{"compound": "TmIr₃B₂", "space_group": "P6/mmm, no. 191", "method": "GGA-PBE", "density ρ [g/cc]": 15.83, "decomposition energy (negative if stable) [meV/atom]": -39, "total DOS at the Fermi energy [per eV per atom]": 0.29}
{"compound": "CsCaI₂Cl", "space_group": "P4/mmm, no. 123", "method": "r2SCAN+rVV10", "density ρ [g/cc]": 3.79, "decomposition energy (negative if stable) [meV/atom]": 28, "E_coh [eV atom⁻¹]": 3.55}